With LAK on r2SCAN geometries, we obtain for an O atom (bonded to 1 Ga and 2 Zn; 2.58 Å from the defect) at interstitial H (charge -1; as H on metal; nearest metals Zn at 1.7 Å, Zn at 1.9 Å, In at 2.2 Å, Ga at 2.7 Å and Ga at 3.1 Å) in amorphous phase of InGaZnO₄ (3 K/ps quench) (remark: such values missed their lab check; a learned potential made the glass; usually not the lowest form at this charge; includes a lasting rearrangement of the glass) a ¹⁷O C_Q of 4.90 MHz.